First-principles data

| Formula | Space group | System | Theory | Remark | Formation energy [eV] |
|---|---|---|---|---|---|
| In₂PSb | P3m1, No. 156 | neutral indium on the antimony site (site 2 of 2), pure-element reservoirs, 32-atom supercell | DFT-PBEsol | doubtful | 0.83 |
| Mn₂CoAl | F4̄3m, No. 216 | neutral aluminum on the cobalt site, pure-element reservoirs, 32-atom supercell | DFT (r2SCAN) | doubtful | 0.83 |
| orthorhombic platinum silicide | - | neutral platinum vacancy, supercell size: 32 atoms, chemical potential limit: Pt-rich | DFT-PBEsol | - | 1.82 |
| In₃GaSe₃S | P3m1, No. 156 | neutral gallium vacancy, pure-element reservoirs, 32-atom supercell | PET-OMat-S+D3(BJ) (machine-learned potential) | - | 1.99 |